First-principles data

BeTe2Zn in #8 by r2SCAN+rVV10 => elastic constant (C46) 7.6 GPa
MnScZn4 in #216 by r²SCAN => electrons per atom (filled shells, Sc 3d) 2.2, band centre from the Fermi level (filled shells, Sc 3d) -2.00 eV, electrons per atom (filled shells, Mn 3d) 5.7, band centre from the Fermi level (filled shells, Mn 3d) -3.16 eV, electrons per atom (filled shells, Zn 3d) 10, band centre from the Fermi level (filled shells, Zn 3d) -7.81 eV
Ir4ScZr3 in #47 by r²SCAN => electrons per atom (filled shells, Sc 3d) 1.8, band centre from the Fermi level (filled shells, Sc 3d) -3.05 eV, electrons per atom (filled shells, Zr 4d) 3.0, band centre from the Fermi level (filled shells, Zr 4d) -3.50 eV, electrons per atom (filled shells, Ir 5d) 8.0, band centre from the Fermi level (filled shells, Ir 5d) -3.49 eV
GaScSe5Sr2 in #36 by r2SCAN+rVV10 => electron density of states mass 0.47 m_e, effective density of conduction states at 300 K 8e+18 per cm³, distance to the next conduction band 0.09 eV, hole mass 1.2 m_e, hole density of states mass 1.5 m_e, effective density of valence states at 300 K 4.6e+19 per cm³
Cl8Ga2Tl in #12 by r2SCAN+rVV10 => electrons per atom (filled shells, Tl 6s) 1.5, band centre from the valence band top (filled shells, Tl 6s) -4.16 eV, electrons per atom (filled shells, Tl 6p) 1.0, electrons per atom (filled shells, Ga 4s) 0.9, band centre from the valence band top (filled shells, Ga 4s) -8.61 eV, electrons per atom (filled shells, Ga 4p) 1.5
Ir3Pt3Zr2 in #47 by r²SCAN (remark: metallic, and in good metals electrons carry most of the heat) => bulk over shear modulus 1.83, longitudinal sound speed 5.11 km/s, transverse sound speed 2.88 km/s, mean sound speed 3.20 km/s, Debye temperature 380 K, minimum lattice thermal conductivity 0.96 W/(m K)
NbO6TaZn in #163 by r²SCAN => cohesive energy with spin-orbit coupling 6.22 eV/atom
CaLa4Te5 in #139 by r2SCAN+rVV10 => interband ε2 (3 eV) 1.8, interband ε2 (5 eV) 9.2